formula & symmetry & system & method & result \\
\hline
trigonal Ga3Al2BP6 & No. 156 & - & r2SCAN meta-GGA & lowest optical phonon frequency at Γ (imaginary shown as negative) 58.02 cm^-1 \\
rhombohedral Ga4C3 & No. 166 & - & DFT (PBEsol) & lowest optical phonon frequency at Γ (imaginary shown as negative) 95.12 cm^-1 \\
tetragonal NiPdZn2As2 & No. 115 & - & BEEF-vdW & lowest optical phonon frequency at Γ (imaginary shown as negative) 71.90 cm^-1 \\
monoclinic Cu2CdSiS4 & No. 7 & on the lattice of Cu2ZnSiS4 & PET-OMat-S (machine-learned potential) & lowest optical phonon frequency at Γ (imaginary shown as negative) 47.28 cm^-1 \\
LiNb3O8 & Cm & at 2 GPa & r2SCAN meta-GGA & lowest optical phonon frequency at Γ (imaginary shown as negative) 73.92 cm^-1; relative permittivity εr (electronic contribution, averaged over directions) 4.527; long-wavelength refractive index n∞ averaged over polarisation directions 2.128 \\
α-Ti & No. 194 & +1.5% shear strain between [11-20] and [1-100] & DFT-LDA & lowest optical phonon frequency at Γ (imaginary shown as negative) 110.5 cm^-1 \\
Ag2ZnSnS4 & I-42m & - & PET-OMAD-S (machine-learned potential) & lowest optical phonon frequency at Γ (imaginary shown as negative) 50.70 cm^-1 \\
monoclinic Ba2SrPbSe4 & No. 10 & - & PET-OMat-S (machine-learned potential) & lowest optical phonon frequency at Γ (imaginary shown as negative) 33.62 cm^-1 \\